First-principles data

[PBEsol + Boltzmann transport with a constant mean free path] LaAl2Ge2 (P-3m1), r2SCAN structure (remark: the same calculation in r2SCAN missed its lab check; so anisotropic that a polycrystal's value can lie far from the mean): normal Hall coefficient at 295 K (low field along a, negative for n-type conduction) = -7.00 ×10⁻¹⁰ m³/C, low-field ordinary RH (295 K, H ∥ c) = -1.99 ×10⁻¹⁰ m³/C, ordinary Hall coefficient R0 in the weak-field limit at 295 K, averaged over directions (negative for electron-like carriers) = -5.33 ×10⁻¹⁰ m³/C
[harmonic transition-state theory on rev-vdW-DF2] the reaction Ru(cyclo[C(CHCH3)CHCHCHCH])* → Ru* + cyclo[C(CHCH3)CHCHCHCH]* on Al-terminated RuAl(100) precovered with 7.4 Al per nm², 1.07 nm² cell (remark: this method missed its lab check on clean surfaces' barriers; a lower path, on which other bonds change too, may exist; only an estimate, as no saddle converged): log₁₀ of the forward rate constant kf (s⁻¹) at 200 °C = -8.5, log₁₀ of the forward rate constant kf (s⁻¹) at 300 °C = -4.7, log₁₀ of the forward rate constant kf (s⁻¹) at 400 °C = -2.0